Calculated properties

formula & symmetry & method & R(450 nm) [%] & R(550 nm) [%] & R(633 nm) [%] & R(650 nm) [%] \\
\hline
Ba2RhIrSn4 & Amm2 & r²SCAN & 40 & 37 & 40 & 41 \\
monoclinic Cu$_{2}$Si$_{2}$As$_{3}$P & C2, no. 5 & r²SCAN & 32 & 17 & 22 & 28 \\
HfOsAs & P-62m & r²SCAN & 52 & 49 & 48 & 48 \\
orthorhombic AgAu$_{2}$Sn$_{2}$ & Immm, no. 71 & r²SCAN & 78 & 78 & 80 & 80 \\